monoclinic H2HfO6P2 (P2_1/c, No. 14) by DD-r2SCANH with spin-orbit coupling -> theoretical Eg 9.33 eV
Cs2TlYF6 (Fm-3m) by r2SCAN -> formation energy from the elements -3.34 eV per atom
YZnGa (P63/mmc), (10-13) surface by r2SCAN+rVV10 -> specific surface energy 1.48 J/m2
Ge with 35% Si, doped with 10^20.12 cm⁻³ Ga and 10^20 cm⁻³ Sn, grown at 750 °C with 10^0 bar of hydrogen by our DFT code (r2SCAN) (remark: in holes, at the solubility limit) -> log10 of the maximum achievable doping in cm⁻³ 20.69
Zn dopant in GaN by VASP (HSE06 on PBE+U geometries) -> energy barrier for hole capture 0.101 eV, log₁₀ of the hole capture coefficient Cp -5.42 cm³/s
rhombohedral Ca2IP (R-3m, No. 166) by r2SCAN+rVV10 -> formation energy from the elements -1.65 eV per atom
tetragonal B2MgMo2 (P4/mbm, No. 127) by PBEsol -> theoretical Eg 0.00 eV
Cu2ZnCl4 (Fd-3m) by r2SCAN -> net spin moment 0.00 μB per atom
hexagonal O2RbY (P6_3/mmc, No. 194) by r2SCAN -> theoretical Eg 4.38 eV
Ta6C2N (P-31m) by r2SCAN -> mean atomic volume 13.6 Å3/atom
orthorhombic BaCN2 (barium cyanamide) (Pnnm, No. 58) by r2SCAN -> theoretical Eg 3.92 eV
tetragonal OPaS (P4/nmm, No. 129) by PBE -> max. atomic moment 0.51 μ_B, magnetisation μ0M 0.16 T, magnitude of the spin polarisation of the Fermi-level density of states 71 %, ferromagnetic stabilization energy relative to the lowest competing magnetic order 3 meV per magnetic atom
CsPd2Sb2 (I4/mmm) by r2SCAN+rVV10 -> volumetric mass density 6.68 g/cm³, energy relative to the most stable decomposition products 66 meV per atom, atomization energy per atom 3.53 eV per atom, total density of states (TDOS) at EF 0.47 per eV per atom
tetragonal Hf2Pd2Sr (I4/mmm, No. 139) by r2SCAN -> mean atomic volume 21.7 Å3/atom
tetragonal Au2Li2Na (P4/mbm, No. 127) by LDA -> formation energy from the elements -0.44 eV per atom
AgGeI3 (P3m1) by r2SCAN+rVV10 -> net spin moment 0.00 μB per atom
rhombohedral AsLa3S3 (R3c, No. 161) by r2SCAN+rVV10 -> formation energy from the elements -2.35 eV per atom
ErAl2 (Fd-3m) by r2SCAN (remark: 4f moments left out) -> net spin moment 0.00 μB per atom [experiment: saturation moment per atom = 2.37 μB (MgCu2 type (C15), 0 K)]
orthorhombic LaYS3 (lanthanum yttrium sulfide) (Pnma, No. 62) by r2SCAN+rVV10 -> net spin moment 0.00 μB per atom
rhombohedral Mo6S8Sb (R-3, No. 148) by r2SCAN -> formation energy from the elements -0.70 eV per atom
B2 IrSc(111) surface by PBE -> specific surface energy 2.08 J/m2
trigonal GeMgTe2 (P-3m1, No. 164) by r2SCAN+rVV10 -> mean atomic volume 26.7 Å3/atom
monoclinic Na2CeO3 (sodium cerate) (C2/m, No. 12) by HSE06 -> theoretical smallest direct band-gap energy Eg,dir 4.34 eV
triclinic Cs7Li2O8Si2(1-10) surface (P-1, No. 2) by PBE -> specific surface energy 0.07 J/m2
monoclinic AgCLa (C2/m, No. 12) by r2SCAN+rVV10 -> mean atomic volume 22.2 Å3/atom
orthorhombic UO2Cl2 (uranyl chloride) (Pnma, No. 62), F substituting for O by the study of a defect (r2SCAN, against HSE06's band edges) -> defect formation energy for a midgap Fermi level, minimized over the allowed atomic chemical potentials -0.05 eV
tetragonal Bi2ClLuO4 (P4/mmm, No. 123) by r2SCAN -> volumetric mass density 8.72 g/cm³, energy relative to the most stable decomposition products -60 meV per atom, atomization energy per atom 4.87 eV per atom
monoclinic SrMgP2O7 (strontium magnesium pyrophosphate) (C2/c, No. 15) by r2SCAN+rVV10 -> formation energy from the elements -2.87 eV per atom
C-terminated 3C-SiC(111) surface with 2/3 ML H and 1/3 ML CN at a strain of +0.8% by PBEsol (remark: counted from the hydrogen-terminated face) -> additional surface stress 0.0539 N/m
tetragonal AuMgRh (P4/nmm, No. 129) by r2SCAN -> mean atomic volume 16.0 Å3/atom
B2 RhY(211) surface by PBE -> work function 3.11 eV
tetragonal AgIXe(001) surface (P4/nmm, No. 129) by r2SCAN+D4 -> ionisation energy 5.92 eV